Formula  Symmetry  Functional  Remark  Result
cubic ZnS(110) covered by HfRu(110)  -  r2SCAN+rVV10  -  minimum interfacial distance 2.43 Å; interface dipole potential step ΔV 0.516 eV
InSe(0001) [P-6m2] on a rhombohedral Al₂O₃(0001) substrate  -  r2SCAN+rVV10 with HSE06 band edges  -  valence band discontinuity ΔEv (positive if higher in InSe) 1.61 eV; conduction band discontinuity ΔEc (positive if higher in InSe) -5.48 eV
δ-NbN(100) on rhombohedral MoS₂(0001)  -  r2SCAN+rVV10 with HSE06 band edges  this method failed a lab check: a barrier's change between two metals on one substrate  Schottky barrier to the conduction band 0.343 eV; Schottky barrier to the valence band 1.07 eV
monolayer BiOCl on Ru(0001)  -  r2SCAN+rVV10 with HSE06 band edges  this method failed a lab check: a barrier's change between two contacts, against spectra  Schottky barrier to the valence band 3.77 eV
YPt₃(110) on trigonal SiO₂(01-11)  -  r2SCAN+rVV10 with HSE06 band edges  this method failed a lab check: a barrier's change between two metals on one substrate  Schottky barrier to the conduction band 3.56 eV; Schottky barrier to the valence band 4.31 eV
GaP(001)/Fe₃Si interface  -  r2SCAN with HSE06 band edges  this method failed a lab check: a barrier's change between two contacts on one III–V crystal; this method failed a lab check: a barrier's change between two nitrides or other such compounds on Si or Ge  Schottky barrier to the conduction band 0.903 eV; Schottky barrier to the valence band 1.33 eV
Bi₂In₄S₉(001) on a CuGaSe₂(110) substrate  -  r2SCAN+rVV10 with HSE06 band edges  -  valence band discontinuity ΔEv (positive if higher in Bi₂In₄S₉) -1.15 eV; conduction band discontinuity ΔEc (positive if higher in Bi₂In₄S₉) -0.206 eV
Rh(001) on HfO2(001) (tetragonal zirconia structure)  -  r2SCAN+rVV10 with HSE06 band edges  -  Schottky barrier to the conduction band 2.34 eV
MnO(100) on a cubic CuI(110) substrate, fit 2  -  r2SCAN+rVV10 with HSE06 band edges  -  valence band discontinuity ΔEv (positive if higher in MnO) 0.631 eV; conduction band discontinuity ΔEc (positive if higher in MnO) 1.08 eV
Ga₂S₃(010) covered by Th(111)  -  r2SCAN+rVV10  -  minimum interfacial distance 2.71 Å
P-3m1 PtSe2(0001) on P-6m2 WC(11-20)  -  r2SCAN+rVV10  -  work of separation W_sep 1.42 J/m^2; minimum interfacial distance 2.48 Å; work function difference (PtSe₂ minus WC) 0.165 eV
PdSb₂(111) covered by Ru(0001)  -  r2SCAN+rVV10  -  minimum interfacial distance 2.68 Å
CuAu-I ordered InGaAs2  P-4m2  r2SCAN+rVV10  -  bulk modulus B 66 GPa
Pb(100) on PrOI(001), fit 2  -  r2SCAN+rVV10 with HSE06 band edges  this method failed a lab check: a barrier's change between two metals on one substrate; 4f levels left out  Schottky barrier to the conduction band 1.22 eV; Schottky barrier to the valence band 3.10 eV
HfW₂(100) covered by ZrC(100)  -  r2SCAN+rVV10  -  work of separation W_sep 3.82 J/m^2; minimum interfacial distance 2.01 Å; work function difference (ZrC minus HfW₂) -0.0772 eV
Si(111)/Hf₃Si₂ interface  -  r²SCAN  -  interface energy per unit area 1.03 J/m^2